crystal	case	method	remark	decadic logarithm of the uptake rate ratio r(Mo(110))/r(Si3N4) at 150 °C	decadic logarithm of the uptake rate ratio r(Mo(110))/r(Si3N4) at 250 °C	decadic logarithm of the uptake rate ratio r(Mo(110))/r(Si3N4) at 350 °C
bare Mo(110) against amorphous Si3N4 having 4.3 NH2 and 4.3 NH sites per nm²	initial uptake of Mo(CO)6 after the inhibitor 1-octanethiol (100 Pa; a full layer wherever it stays), precursor partial pressure 10 Pa	transition-state theory on optB88-vdW//r²SCAN+rVV10 (no better than guessing on published processes)	r2SCAN+rVV10 missed its lab check on sticking probabilities; first steps on ideal surfaces, not a film's selectivity; one patch of a glass that a learned potential made; the slab has a lower form; this approach missed its lab check on selectivity; uptake on Mo(110) is rough	-38.2	-31.6	-27.0